DFT results

Q: What does MVS give for the (010) surface of Nb2Te3 (C2/m) (7.3 Å film)?
A: The calculated band gap is 0.00 eV.

Q: What does PET-OMat-S+D3(BJ) (machine-learned potential) give for Pb substituting for Si (next to 4 Si) in SiSn (I-4) (1 in 15)?
A: The substitution energy is 0.93 eV.